Experiment gives MoO3 (Pnma) a density of 4.7 g/cm³ (given as relative density). r²SCAN+rVV10 predicts that monoclinic MoO₃ (molybdenum oxide) (Pc, monoclinic) has a rigidity modulus of 32.8 GPa, a Young modulus of 78.0 GPa, a negative ratio of transverse to axial strain of 0.19, a ρ of 4.62 g/cm^3, a bulk modulus (K) of 39.9 GPa and an A^U of 1.4.

r2SCAN gives orthorhombic Ca-Ni compound Ca₃Ni₂ (Cmmm, orthorhombic) a rigidity modulus of 20.1 GPa, a Young modulus of 50.2 GPa, a negative ratio of transverse to axial strain of 0.25, a ρ of 3.09 g/cm^3, a bulk modulus (K) of 33.0 GPa and an A^U of 0.68.